Simulation summary

formula; symmetry; case; theory; VBM depth below vacuum [eV]
silicon-I; -; (001) slab, slab thickness 6.8 Å, H-passivated; r2SCAN; 5.47
Ga3SeS2; C2/m; sheet, 1 layer; vdW-DF-cx; 6.01